Computed values

BaMgSe2 (Cmcm, No. 63) by r2SCAN+rVV10 (remark: elastically unstable) -> elastic constant (C44) -4.0 GPa, elastic constant (C55) 22.2 GPa, elastic constant (C66) 38.3 GPa